Simulation summary

At the r²SCAN level, Ni4IrCu4 intermetallic (space group I4/mmm) shows a formation energy of 0.08 eV per atom.

According to r²SCAN, zirconium cobalt germanide (Zr2CoGe2) (space group C2/m) has a formation energy of -0.76 eV per atom.